Q: What does r²SCAN+rVV10 give for the reaction ZnEt2 → ZnEt* + Et* (ZnEt2 = diethylzinc) on clean (100)-oriented TiN surface (A = 1.16 nm² per cell)?
A: The Zn-C distance at the transition state (a bond that the reaction breaks) is 3.54 Å and the lower bound on the transition state's imaginary frequency is 214 cm-1.